Task: estimate the r²SCAN result for Mg4ZnSe5 (space group I-4m2).
Answer: effective mass of electrons 0.20 m₀

Task: estimate the r²SCAN+SOC result for PtPdAgAl (space group P4mm).
Answer: electronic DOS in a window of about ±0.4 eV centered on the Fermi energy 0.258 states/eV per atom

Task: estimate the HSE result for a (10-10)-oriented Sc2SnN surface (space group P63/mmc) (14.1 Å thick film) (remark: doubtful: it includes the strain energy of another functional's geometry).
Answer: surface energy per unit area 1.86 J m-2

Task: estimate the PBE0 result for PtN2 (space group Pa-3).
Answer: computed max. energy gap near EF 3.140 eV and computed energy separation between the highest filled and lowest empty states 3.140 eV